Simulation summary

V_O defect in amorphous In-Ga-Zn oxide, In/Ga/Zn = 1/1/4, 156-atom sample no. 6 by hybrid DFT (HSE06) (remark: a learned potential made the glass; not checked against measurements; corrected for the glass's own relaxation) → long-range migration barrier from the deepest site (charge +2) 1.76 eV
SiO$_2$ (amorphous, 4.1 surface OH per nm²), C atom (in a molecule with no bond to the surface; bonded to 3 F and C) of intact adsorbed CF3COOH, coverage 0.69 per nm² by HSE06 ΔSCF on r²SCAN+rVV10 geometries (remark: not checked against measurements; one small patch, and a learned potential made the glass; the surface is metastable, as it has a lower form) → core-level C 1s binding-energy shift (relative to C bonded to 3 F and C in gaseous CF3COOH) -0.86 eV